Calculated properties

- amorphous Ga2O3, Ga atom (neighbours O at 1.84, 1.86, 1.86, 1.94 and 2.10 Å; nearest metal Ga at 2.87 Å; 4.7 Å from the defect) at an O vacancy with one H 2.9 Å away (charge 0; as H on metal; the missing O was bonded to 3 Ga; the metals nearest to the vacant site are Ga at 1.4 Å, Ga at 1.8 Å, Ga at 2.6 Å, Ga at 3.4 Å and Ga at 3.5 Å): HSE06 on r2SCAN geometries (remark: a learned potential made the glass; this form is never the stable one in HSE06) net s spin on the atom (in its PAW sphere) 0.003 electrons, net p spin on the atom (in its PAW sphere) 0.004 electrons, net d spin on the atom (in its PAW sphere) 0.001 electrons
- amorphous oxide of Ga and Zn in the atomic ratio 1:2, Ga atom (neighbours O at 1.83, 1.84, 1.89 and 1.91 Å; nearest metal Zn at 3.09 Å; 4.34 Å from the defect) at an O vacancy with one H 2.1 Å away (charge 0; as H on metal; the missing O was bonded to 1 Ga and 3 Zn; the metals nearest to the vacant site are Ga at 1.7 Å, Zn at 2.1 Å, Zn at 2.4 Å, Zn at 2.4 Å and Zn at 3.3 Å): r²SCAN (remark: a learned potential made the glass; it may ionize in a larger cell; this form is never the stable one in HSE06) net s spin on the atom (in its PAW sphere) 0.007 electrons, net p spin on the atom (in its PAW sphere) 0.004 electrons, net d spin on the atom (in its PAW sphere) 0.001 electrons
- amorphous oxide of Ga and Zn in the atomic ratio 5:1, Ga atom (neighbours O at 1.83, 1.83, 1.85 and 1.86 Å; nearest metal Ga at 3.01 Å; 4.53 Å from the defect) at an O vacancy holding one H (charge 0; as H on metal; the missing O was bonded to 3 Ga; nearest metals Ga at 1.6 Å, Ga at 1.7 Å, Ga at 2.3 Å, Ga at 3.3 Å and Ga at 3.4 Å): r²SCAN (remark: a learned potential made the glass; this form is never the stable one in HSE06) net s spin on the atom (in its PAW sphere) 0.002 electrons, net p spin on the atom (in its PAW sphere) 0.002 electrons, net d spin on the atom (in its PAW sphere) 0.000 electrons
- am-InGaZnO₄, H atom (neighbours Zn at 1.82 Å (which has 3 O), In at 1.88 Å (3 O); nearest O at 2.48 and 2.75 Å) at an O vacancy with one H 2.7 Å away (charge 0; as H on metal; the missing O was bonded to 1 In, 1 Ga and 1 Zn; the metals nearest to the vacant site are In at 2.0 Å, Zn at 2.1 Å, Zn at 2.3 Å, Zn at 3.1 Å and In at 3.2 Å): LAK on r2SCAN geometries (remark: a learned potential made the glass; the structure isn't a minimum in HSE06; it may ionize in a larger cell; this form is never the stable one in HSE06) net s spin on the atom (in its PAW sphere) 0.040 electrons
- amorphous oxide of Ga and Zn in the atomic ratio 2:1, O atom (neighbours Ga at 1.84 Å (which has 3 O), Ga at 1.88 Å (4 O), Ga at 1.93 Å (5 O); 2.86 Å from the defect) at an O vacancy holding one H (charge 0; as H on metal; the missing O was bonded to 2 Ga and 1 Zn; nearest metals Ga at 1.8 Å, Zn at 2.0 Å, Ga at 2.4 Å, Ga at 2.6 Å and Zn at 3.2 Å): HSE06 on r2SCAN geometries (remark: a learned potential made the glass; it may ionize in a larger cell; this form is never the stable one in HSE06) net s spin on the atom (in its PAW sphere) 0.005 electrons, net p spin on the atom (in its PAW sphere) 0.043 electrons
- amorphous In-Ga-Zn oxide (In:Ga:Zn = 1:4:1), O atom (neighbours Ga at 1.86 Å (which has 4 O), Ga at 1.89 Å (3 O), Zn at 1.98 Å (4 O); 3.09 Å from the defect) at an O vacancy holding one H (charge 0; as H on metal; the missing O was bonded to 3 Ga; nearest metals Ga at 1.8 Å, Ga at 2.1 Å, Ga at 2.3 Å, Zn at 2.8 Å and Ga at 3.1 Å): LAK on r2SCAN geometries (remark: a learned potential made the glass; this form is never the stable one in HSE06) net s spin on the atom (in its PAW sphere) 0.010 electrons, net p spin on the atom (in its PAW sphere) 0.051 electrons
- amorphous oxide of In and Ga in the atomic ratio 1:5, H atom (neighbours Ga at 1.58 Å (which has 3 O), In at 2.16 Å (4 O); nearest O at 2.46 and 2.58 Å) at an O vacancy with one H 3.0 Å away (charge 0; as H on metal; the missing O was bonded to 3 Ga; the metals nearest to the vacant site are Ga at 1.6 Å, Ga at 1.8 Å, Ga at 2.2 Å, Ga at 3.5 Å and Ga at 3.5 Å): r²SCAN (remark: a learned potential made the glass; this form is never the stable one in HSE06) net s spin on the atom (in its PAW sphere) 0.002 electrons
- amorphous InGaZnO_x (In/Ga/Zn molar ratio 1/3/6), Zn atom (neighbours O at 1.88, 1.93 and 1.98 Å; nearest metal Ga at 2.66 Å; 4.66 Å from the defect) with the most spin in its sphere at an O vacancy holding one H (charge 0; as H on metal; the missing O was bonded to 2 Ga and 1 Zn; nearest metals Ga at 1.7 Å, Zn at 2.0 Å, Ga at 2.3 Å, Zn at 3.2 Å and Ga at 3.3 Å): HSE06 on r2SCAN geometries (remark: a learned potential made the glass; this form is never the stable one in HSE06) net s spin on the atom (in its PAW sphere) 0.072 electrons, net p spin on the atom (in its PAW sphere) 0.077 electrons, net d spin on the atom (in its PAW sphere) 0.004 electrons